Calculated properties

We ran r2SCAN+U on CrMn$_3$O$_6$ (Ibca) and found that its net moment is 1.5 μB/atom.